Simulation summary

| compound | case | theory | formed Hf-Ge bond length in the final state (FS) [angstrom] |
|---|---|---|---|
| H-passivated Ge(100)-(2×1), each dimer atom bonded to one H | reaction Ge-H* + Hf(NEtMe)4 → Ge-Hf(NEtMe)3* + HNEtMe (ligand exchange on a hydrogen-ended surface), periodic surface cell, 1.28 nm² | r2SCAN+rVV10 | 2.79 |